## Ge-for-Al substitution at a threefold Al bonded to three N, close to the interface between Si3N4 and the polar faces of Al0.25Ga0.75N, within Al0.25Ga0.75N at 0.7 Å from interface 1, formed by Si3N4 and the metal-polar (0001) surface of Al0.25Ga0.75N
DFT-HSE06 results
remark: one site in one model; this method missed its lab check
a_iso (73Ge, atom with the most spin, q = +1): -355.0 MHz

## oxygen vacancy near the GeO2/Ge(110) interface, layer: amorphous GeO2, distance from interface 1: 5.2 Å, bonded atoms: 2 Ge
DFT-HSE06 results
remark: one site in one model; this method missed its lab check
a_iso (73Ge, atom with the most spin, q = +1): -575.5 MHz

## Ge vacancy near the interface of pseudomorphic Si on Si0.75Ge0.25(001), Si0.75Ge0.25 side of interface 1, d = 7.5 Å, NN = 2 Ge + 2 Si
DFT-HSE06 results
remark: one site in one model; this method missed its lab check
a_iso (73Ge, atom with the most spin, q = -1): -194.3 MHz

## Ge vacancy (V_Ge) near the interface of a coherent Si0.5Ge0.5 film on Si(001), Si0.5Ge0.5 side of interface 1, d = 7.7 Å, NN = 3 Ge + 1 Si
DFT-HSE06 results
remark: one site in one model; this method missed its lab check
a_iso (73Ge, atom with the most spin, q = +1): -107.3 MHz